## W2VMoS2Te5Se [P1]
HSE06+D3(BJ) results
calculated band gap: 0.00 eV

## UPb2 [Cmmm, #65]
SevenNet-0 (machine-learned potential) results
formation energy: 0.18 eV per atom

## Mo2STe3 [Pmn21, #31]
r2SCAN+rVV10 results
arithmetic mean of the Voigt and Reuss shear moduli: 30.21 GPa
Hill Young's modulus EH: 72.83 GPa
polycrystalline Poisson's ratio ν (Hill average): 0.205

## FePt4Ni7 [P-1]
DFT (PBEsol) results
lowest zone-center optical phonon frequency (negative if imaginary): 92.39 cm^-1